Calculated properties

Rh4Co (C2/m, no. 12), (001) surface plane, film thickness 5.6 Å by LDA → density of states within about 0.2 eV of the Fermi energy 2.108 states/eV per atom, degree of spin polarisation around EF -1.04 %, maximum local spin moment 1.518 Bohr magnetons
Sc2NO (R-3m, no. 166), neutral Sc vacancy (V_Sc), 28-atom simulation cell, with respect to the elemental phases by AM05 (remark: doubtful: it includes the strain energy of another functional's geometry) → E_f 2.99 eV
Mg2Sc2Ir4B (I4/mmm, no. 139), (101) surface plane, film thickness 14.0 Å by r²SCAN → electron work function 4.06 eV
TiRh8 (I4/mmm, no. 139), (110) surface plane, film thickness 22.8 Å by HSE06 → density of states within about 0.2 eV of the Fermi energy 0.769 states/eV per atom